{"formula": "Be + Se system (two neutral atoms in free space)", "case": "classical trajectories on the repulsive branch of the lowest potential curve found, at the stated c.m. energy", "xc": "scalar-relativistic r2SCAN", "remark": "not checked against measurements", "momentum-transfer cross section (at 100 eV) [Å²]": 2.04, "momentum-transfer cross section (at 300 eV) [Å²]": 1.05, "momentum-transfer cross section (at 1000 eV) [Å²]": 0.457, "momentum-transfer cross section (at 3000 eV) [Å²]": 0.174}
{"formula": "an isolated pair of neutral Be and Tl atoms", "case": "lowest electronic state found, classical scattering by the repulsive part of the potential, by centre-of-mass energy", "xc": "scalar-relativistic MP2", "remark": "not checked against measurements", "momentum-transfer cross section (at 100 eV) [Å²]": 2.69, "momentum-transfer cross section (at 300 eV) [Å²]": 1.51, "momentum-transfer cross section (at 1000 eV) [Å²]": 0.687}